We ran optB86b-vdW on a neutral Sb-on-As antisite defect (Sb<sub>As</sub>) (site 2 of 3) in Al<sub>6</sub>As<sub>5</sub>Sb (R3, no. 146) (48-atom simulation cell, with respect to the elemental phases) (remark: doubtful: it includes the strain energy of another functional's geometry) and found that its formation energy E<sub>f</sub> is 0.84 eV.
When a thin (0001)-oriented layer of Sn<sub>3</sub>Ni<sub>2</sub> (~11 Å thick, outermost Ni replaced by Co) is calculated with SOGGA, the magnetization M is 0.13 μB per atom.